First-principles data

| compound | symmetry | method | remark | energy of mixing ΔE$_{mix}$ (reference states: V$_2$O$_3$ and Sc$_2$O$_3$, both in space group R$\bar{3}$c) [meV per atom] |
|---|---|---|---|---|
| ScVO$_3$ | R3c | r2SCAN-L | doubtful: it includes the strain energy of another functional's geometry | 19.19 |